{"compound": "gas-phase ion-pair formation e⁻ + ZrCl(OEt) → Zr(OEt)⁺ + Cl⁻ + e⁻", "method": "B2GP-PLYP-D3(BJ)//ωB97X-D3(BJ)", "remark": "not checked against measurements; a ground state's spin is unsure", "thermochemical threshold energy at 0 K [eV]": 7.50}
{"compound": "thermal ALD of CuAl2 on Al-terminated θ-CuAl2(001) from Cu(P(CH3)3)Cp, then Al(CH3)3, then H2", "system": "doses: 10 Pa for 2 s then 100 Pa for 10 s then 100 Pa for 10 s, with 5 s purges", "method": "a mean-field microkinetic model on optB88-vdW//rev-vdW-DF2 (worse than guessing on published processes)", "remark": "this model missed its lab check; the precursor already loosens a ligand as it lands; the model has no sink for the precursor's carbon, so any that stays limits growth; saturation is unsure, as dense layers rebuild the surface; self-limited growth, off the film's composition, with solid C favoured; the amount may depend on the film's assumed reach", "net Al growth per cycle (300 °C) [atoms/nm²]": 0.33, "net Cu growth per cycle (300 °C) [atoms/nm²]": 2.0}
{"compound": "near-interface Si dangling bond (back bonds: 2 Si, 1 O) in a HfO₂/SiO₂/Si(001) stack", "system": "0.6 Å into the Si from interface 1, the upper (001) face of Si against SiO2, total charge +1, reaction: Si-H + H in a bond of the channel → bare Si + H2", "method": "DFT (r2SCAN)", "remark": "one path at one site in one model; the reactants have a lower arrangement; the same calculation in HSE06 missed its lab check", "forward barrier [eV]": 0.89, "reaction energy (final less initial state) [eV]": 0.18}
{"compound": "low quartz (SiO₂)", "system": "As–N complex (AsSi–NO), charge +1, C1 symmetry, local vibrational mode: the only one, an asymmetric Si-N-As stretch, in a phonon gap", "method": "HSE06 at r²SCAN's lattice", "remark": "its lab check passed, but had no case like this", "harmonic wavenumber [cm-1]": 951}
{"compound": "SiO₂ on InGaZnO₄ (both amorphous)", "system": "O atom (bonded to 1 H at 0.97 Å, 2 Zn at 2.05 to 2.15 Å and 1 In at 2.30 Å; bonded to the added H; 5.2 Å into the amorphous InGaZnO4 from the interface) at interstitial H (charge +1; 6.0 Å into the amorphous InGaZnO4 from the interface) in a stack", "method": "HSE06 ΔSCF", "remark": "atoms' shifts narrowly missed their lab check; one small model of the interface", "core-level O 1s binding-energy shift (relative to the mean line inside the amorphous InGaZnO4 without the defect) [eV]": 1.54}
{"compound": "otherwise H-terminated Si(110)", "system": "reaction Ge2H6(g) → GeH3* + GeH3* (dissociative adsorption) at two bonded surface atoms (bare Si and bare Si), 1.25 nm² surface cell", "method": "transition-state theory on rev-vdW-DF2//r²SCAN+rVV10", "remark": "r2SCAN+rVV10 missed its lab check on barriers", "log10 of the rate of crossing the barrier in s⁻¹ (from the gas at 1 Torr, per free site, 400 °C)": 2.3, "log10 of the rate of crossing the barrier in s⁻¹ (from the gas at 1 Torr, per free site, 600 °C)": 2.2, "log10 of the rate of crossing the barrier in s⁻¹ (from the gas at 1 Torr, per free site, 800 °C)": 2.2, "log10 of the rate of crossing the barrier in s⁻¹ (from the gas at 1 Torr, per free site, 1000 °C)": 2.2, "log10 of the rate constant of crossing the barrier in s⁻¹ (from the adsorbed state, 400 °C)": 10.2, "log10 of the rate constant of crossing the barrier in s⁻¹ (from the adsorbed state, 600 °C)": 10.8}
{"compound": "ion-pair production in the gas phase (e + TiF₄(NH₃) → TiF₃(NH₃)⁺ + F⁻ + e)", "method": "r²SCAN-D4//ωB97X-D3(BJ)", "remark": "not checked against measurements", "thermochemical threshold energy at 0 K [eV]": 9.37}
{"compound": "adsorbed SiH₃ on Ni/Si-terminated NiSi(111)", "method": "rev-vdW-DF2", "net Bader charge on the adsorbate [e]": 0.07, "work function change on adsorption (one adsorbate per 1.16 nm²) [eV]": -0.03, "highest harmonic wavenumber of the adsorbate [cm-1]": 2150}
{"compound": "the gas-phase ion-pair formation e⁻ + WO → W⁺ + O⁻ + e⁻", "method": "r²SCAN-D4//ωB97X-D3(BJ)", "remark": "not checked against measurements; includes a large, rough spin-orbit shift; a ground state's spin is unsure", "thermochemical threshold energy at 0 K [eV]": 13.36}
{"compound": "hydroxylated (1̄11) surface of monoclinic HfO₂ with 2.3 terminal and 2.3 bridging OH groups per nm²", "system": "O atom (bonded to C, and to Hf of the surface) of intact adsorbed HCOOH, surface coverage 0.76 nm⁻²", "method": "r²SCAN ΔSCF on r²SCAN+rVV10 geometries", "remark": "its lab check passed, but had no case like this; at best metastable, as a reacted form is lower", "core-level O 1s binding energy (from the vacuum level of the adsorbate-free surface, calibrated to one measured line) [eV]": 537.84, "core-level O 1s binding-energy shift (relative to the substrate's own line) [eV]": 2.63, "initial-state part of the O 1s shift (relative to the substrate's own line) [eV]": 1.23, "final-state (screening) part of the O 1s shift (relative to the substrate's own line) [eV]": 1.40}
{"compound": "amorphous InGaZnO₄ (a-InGaZnO₄)", "system": "O atom (bonded to 1 In and 3 Zn; to 2 In and 2 Zn without the defect; 2.50 Å from the defect) at an O vacancy holding two H (charge 0; as two H on metals; the missing O was bonded to 1 In and 2 Ga; nearest metals Ga at 2.0 Å, Ga at 2.0 Å, In at 2.4 Å, Zn at 2.9 Å and Zn at 3.0 Å)", "method": "HSE06 on r²SCAN geometries", "remark": "such values missed their lab check; a learned potential made the glass", "quadrupole coupling C_Q of ¹⁷O [MHz]": 2.71}
{"compound": "amorphous Si₃N₄ with 4.3 NH₂ and 4.3 NH per 100 Å² of surface", "system": "MoO2Cl2 adsorbed on a full inhibitor layer of butanoic acid (bound by nPrCOOH + NH2* → C4H7O2* + NH3; 4.3 per nm²), less one molecule per cell,, 1.16 nm² supercell", "method": "r²SCAN+rVV10", "remark": "one patch of a glass that a learned potential made; the slab has a lower form", "shortest distance from the molecule's Mo to an inhibitor's O [Å]": 2.32, "height of the precursor's Mo above the undisturbed layer's top heavy atom [Å]": -0.9, "net Bader charge of the adsorbed molecule [e]": -0.08}
{"compound": "anatase TiO₂ (112) (bulk I41/amd, free-standing slab, 4 cation layers)", "system": "nothing adsorbed on either face", "method": "r²SCAN+rVV10", "remark": "this method missed its lab check", "change from the bulk in the spacing between cation layers 1 and 2 (counted from the surface, mean of both faces) [%]": -2.5, "change from the bulk in the spacing between cation layers 2 and 3 (counted from the surface, mean of both faces) [%]": -0.5}
{"compound": "the gas-phase ion-pair formation e⁻ + TiEtCl2 → TiEtCl⁺ + Cl⁻ + e⁻", "method": "ωB97M-V//ωB97X-D3(BJ)", "remark": "not checked against measurements", "thermochemical threshold energy at 0 K [eV]": 7.99}
{"compound": "wurtzite GaN", "space_group": "P63mc", "system": "vacancy on N's site, charge +1", "method": "HSE06 (partly with r²SCAN force constants) + T-matrix", "remark": "not checked against measurements; the defect's scattering is probably a little low; a weak resonance can come from the cell's size; a lower structure may have been missed; this charge state may not be the stable one", "resonant phonon-scattering frequency [THz]": 2.6}
{"compound": "Pca2₁ HfO₂ with 3.12% La on cation sites and 1.56% F on anion sites", "system": "zero stress, single Hf₃₁LaO₆₃F SQS, single domain, axis 1 ∥ long axis, axis 3 ∥ P (fluorite reference)", "method": "DFT (r2SCAN)", "remark": "not checked against measurements", "piezoelectric constant e33 [C/m²]": -1.31, "piezoelectric constant e31 [C/m²]": -1.83, "piezoelectric constant e32 [C/m²]": -1.40, "piezoelectric constant e15 [C/m²]": -0.28, "piezoelectric constant e24 [C/m²]": 0.62}
{"compound": "Ru(CO)₂(PH₃) → Ru(CO)(PH₃) + CO (gas phase)", "method": "B2GP-PLYP-D3(BJ)//ωB97X-D3(BJ)", "remark": "not checked against measurements; a ground state's spin is unsure", "bond dissociation energy at 0 K [eV]": 2.29}
{"compound": "S-substitutional C in freestanding ML 1T-PtS₂", "method": "r²SCAN+rVV10", "remark": "such values missed their lab check", "transition level above valence band (+1/0) [eV]": -0.21, "transition level below conduction band (+1/0) [eV]": 2.27, "transition level relative to the vacuum level (+1/0) [eV]": -6.88, "transition level above valence band (0/-1) [eV]": 1.98, "transition level below conduction band (0/-1) [eV]": 0.08, "transition level relative to the vacuum level (0/-1) [eV]": -4.70}
{"compound": "one Pt atom on a free-standing h-BN monolayer with a four-atom vacancy (one N atom plus its three nearest neighbors removed)", "system": "landing site, 68 atoms in the sheet supercell", "method": "r²SCAN+rVV10", "highest filled level relative to the vacuum (on the atom's side) [eV]": -6.00, "lowest empty level relative to the vacuum (on the atom's side) [eV]": -5.45}
{"compound": "interfacial F at coincident Mo(110)/w-AlN(0001̄) (N-terminated)", "system": "solute at the most open of the Mo sites, 0.84 nm² of interface per solute, matching 6:5 surface unit cells, rotated 19.5°, AlN at 1.4% and -0.6% strain", "method": "DFT (r2SCAN)", "remark": "not checked against measurements; an idealized interface, with no sites tried inside the AlN; the solute relaxes over 1 Å off that site", "segregation energy from a substitutional site in bulk Mo (negative if bound) [eV]": -0.19}
{"compound": "Ca₃Au", "space_group": "Pnma, No. 62", "system": "r2SCAN-relaxed structure, c < a < b", "method": "LAK", "product ρλ of resistivity and mean free path (constant mean free path, along a) [×10⁻¹⁶ Ω m²]": 24.9, "product ρλ of resistivity and mean free path (constant mean free path, along b) [×10⁻¹⁶ Ω m²]": 18.1, "product ρλ of resistivity and mean free path (constant mean free path, along c) [×10⁻¹⁶ Ω m²]": 22.5, "product ρλ of resistivity and mean free path (constant mean free path, from the conductivity's mean over directions) [×10⁻¹⁶ Ω m²]": 21.5}
{"compound": "Σ29 (423)[11-2] symmetric tilt grain boundary in CsCl-type IrAl", "method": "DFT (r2SCAN)", "remark": "not checked against measurements", "grain boundary energy [J/m²]": 1.569, "excess volume per area [Å]": 0.46}
{"compound": "Zn in place of one Si atom in the top plane of the Ru/Si-terminated CsCl-type RuSi(110) surface", "method": "rev-vdW-DF2", "height of Zn above the clean surface's top atoms [Å]": 0.35, "displacement of Zn from the lattice site [Å]": 0.35, "distance from Zn to the nearest Ru [Å]": 2.66, "distance from Zn to the nearest Si [Å]": 2.86, "Bader charge of Zn [e]": 0.28, "largest displacement of a host atom [Å]": 0.09}
{"compound": "amorphous Ga₂O₃ (a-Ga₂O₃)", "system": "O atom (bonded to 3 Ga; 2.88 Å from the defect) at interstitial H (charge -1; as H on metal; nearest metals Ga at 1.6 Å, Ga at 1.9 Å, Ga at 2.8 Å, Ga at 2.9 Å and Ga at 2.9 Å)", "method": "LAK on r²SCAN geometries", "remark": "such values missed their lab check; a learned potential made the glass; usually not the lowest form at this charge", "quadrupole coupling C_Q of ¹⁷O [MHz]": 5.62}
{"compound": "reaction Ru(CH2CHCHCH2)(PhEt)(g) + 8 CH3OH(g) → Ru(s) + 8 CO(g) + 12 CH4(g)", "system": "PhEt: ethylbenzene", "method": "ωB97M-V with measured sublimation enthalpies", "remark": "this method missed its lab check", "reaction enthalpy at 298 K [eV]": -4.12}
{"compound": "MoP", "space_group": "P6̄m2, No. 187", "system": "suspended (0001)-oriented film, 1.11 nm in thickness,, 7-atomic-layer slab, Mo termination on both surfaces, 300 K, current ∥ [11̄00]", "method": "RPBE on rescaled r²SCAN geometries", "remark": "not checked against measurements", "ballistic conductance per width (Fermi level shifted by -0.2 eV) [G₀/nm]": 11.9, "ballistic conductance per width (Fermi level shifted by -0.1 eV) [G₀/nm]": 11.4, "ballistic conductance per width (Fermi level shifted by +0.1 eV) [G₀/nm]": 8.80, "ballistic conductance per width (Fermi level shifted by +0.2 eV) [G₀/nm]": 8.91}
{"compound": "the reaction 5 Ta((CH3)3CN)(N(CH3)2)3(g) + 29/2 Si2Cl6(g) → Ta5Si3(s) + 5 CH3C(CH2)CH3(g) + 10 CH3NCH2(g) + 26 SiCl2(g) + 10 HCN(g) + 35 HCl(g)", "method": "optB88-vdW//rev-vdW-DF2", "remark": "this method missed its lab check, putting depositions too far uphill", "electronic reaction energy [eV]": 100.93, "reaction free energy with each gas at 1 bar (200 °C) [eV]": 44.32, "reaction free energy with each gas at 1 bar (300 °C) [eV]": 34.02, "reaction free energy with each gas at 1 bar (400 °C) [eV]": 23.76}
{"compound": "amorphous indium gallium zinc oxide with an atomic ratio of In:Ga:Zn = 1:1:2", "system": "Ga atom (with a share of the trapped electrons; neighbours O at 1.83, 1.92 and 1.92 Å; nearest metal Zn at 2.57 Å; 4.31 Å from the defect) at interstitial H (charge -1; as a hydroxyl; nearest metals Zn at 2.4 Å, Zn at 2.5 Å, In at 2.7 Å, Zn at 2.8 Å and Zn at 3.3 Å)", "method": "r²SCAN ΔSCF", "remark": "not checked against measurements; a learned potential made the glass; metals trap two of the electrons, and in HSE06 such forms are almost never as stable as charge +1; includes a lasting rearrangement of the glass; without the cell's charged background, about 0.2 eV higher per unit of positive charge", "core-level Ga 2p binding-energy shift (relative to its element's mean in the defect-free film) [eV]": -0.51}
{"compound": "amorphous indium gallium zinc oxide with an atomic ratio of In:Ga:Zn = 1:2:1", "system": "O atom (bonded to 1 In and 3 Ga; to 1 In and 2 Ga without the defect; 2.47 Å from the defect) at interstitial H (charge -1; as H on metal; nearest metals Zn at 1.7 Å, Ga at 1.9 Å, Zn at 2.6 Å, Ga at 2.9 Å and In at 3.0 Å)", "method": "LAK on r²SCAN geometries", "remark": "such values missed their lab check; a learned potential made the glass; usually not the lowest form at this charge; includes a lasting rearrangement of the glass", "quadrupole coupling C_Q of ¹⁷O [MHz]": 3.42}
{"compound": "an extra Cu atom in amorphous SiO2 of ordinary density, built by bond switching", "system": "charge +1, mean over cells' lowest sites", "method": "DFT (r2SCAN)", "remark": "this method missed its lab check; the glass is a bond-switching model", "distance from Cu to its nearest atom [Å]": 1.92}
{"compound": "the aqueous cleavage of the Si-N bond of Si(NH2)2F-NHSiH3 (a cluster model of silicon nitride) by F⁻", "system": "2 further explicit waters, etchant at 1 mol/L, associative path", "method": "ωB97M-V/C-PCM//B3LYP-D4", "remark": "this method missed its lab check", "Gibbs energy of the third intermediate relative to the separated reactants (adduct, 25 °C) [kJ/mol]": 16.7, "Gibbs energy of the fourth intermediate relative to the separated reactants (adduct, 25 °C) [kJ/mol]": 59.6, "Gibbs energy of the fifth transition state relative to the separated reactants (Si-N breaks and H transfer, 25 °C) [kJ/mol]": 58.9, "Gibbs energy of the product complex relative to the separated reactants (25 °C) [kJ/mol]": -28.4}
{"compound": "tetragonal (P42/nmc) Hf₀.₂₅Zr₀.₇₅O₂ doped with 6.25 at.% Ge (cation basis)", "system": "0 GPa, Zr₂₃Hf₇Ge₂O₆₄ quasirandom supercell, single configuration", "method": "DFT (PBEsol)", "remark": "not checked against measurements; the cell is held, and may deform if free", "mean optical permittivity": 5.43}